1. cubic Rh₄Co₄Hg₄Al₃Ga (P4̄3m), at 1.5 GPa: DFT-r2SCAN (remark: doubtful: the average over energy may be far from the value at the Fermi level itself, and can even change the other way) average DOS within approximately ±0.4 eV of the Fermi level 0.554 states/eV per atom
2. monoclinic CaPdSn (P2₁/c): AM05 average DOS within approximately ±0.4 eV of the Fermi level 0.419 states/eV per atom